formula; symmetry; system; functional; remark; result
InGaZnO4 in the amorphous state; -; "O atom (bonded to 2 In, 1 Ga and 1 Zn; 3.12 Å from the defect) at an O vacancy (charge 0; the missing O was bonded to 1 In, 1 Ga and 1 Zn; nearest metals Ga at 1.7 Å, Zn at 1.8 Å, In at 2.4 Å, Zn at 3.2 Å and In at 3.4 Å)"; r2SCAN; "not checked against measurements; a learned potential made the glass; with the core hole its sign may differ"; "O 1s binding energy shift in the initial-state approximation, relative to the O mean in the pristine film 0.01 eV; defect-induced initial-state shift in the O 1s binding energy of the same atom -0.18 eV"
cyclo[C(CC)CHCHCHCHCH](ads) + O(ads) → cyclo[C(CC)CCHCHCHCH](ads) + OH(ads) on Ru(10-15); -; -; rev-vdW-DF2; this method missed its lab check; activation energy relative to the separately adsorbed reactants 1.57 eV
3C-SiC; F-43m; Mn on Si's site, in its lowest form at each charge; DD-r²SCAN; not checked against measurements; elastic dipole P at charge +1, Fermi level at the valence band maximum, with P_ij = P δ_ij (positive for expansion of the host) 1.9 eV
gas-phase reaction ScCl3(PH3) → ScCl3 + PH3; -; -; ωB97M-V//PBE0-D3(BJ); not checked against measurements; "ΔH_diss(298 K) of the bond 85.1 kJ/mol; Gibbs free energy change of the reaction at 298 K and 1 bar 45 kJ/mol; Gibbs free energy change of the reaction at 500 K and 1 bar 16 kJ/mol; Gibbs free energy change of the reaction at 700 K and 1 bar -12 kJ/mol"